Compound & Symmetry & Theory & Interband ε2 (3 eV) & Interband ε2 (5 eV) \\
\hline
Sc3RhGa3Si2 & P-62m & DFT-r2SCAN & 20 & 11 \\